Task: estimate the r2SCAN+U result for Mg2MnO4 [P4122].
Answer: average vibrational frequency of the magnesium atoms 349 cm^-1, average vibrational frequency of the manganese atoms 352 cm^-1 and average vibrational frequency of the oxygen atoms 480 cm^-1